Q: What does LDA give for monoclinic K2MgZrSe3S (space group C2/m) (C2/m order with 50% unlike pairs) (remark: doubtful: it includes the strain energy of another functional's geometry)?
A: The energy per atom referenced to the Pm atomic arrangement is 14.27 meV atom⁻¹.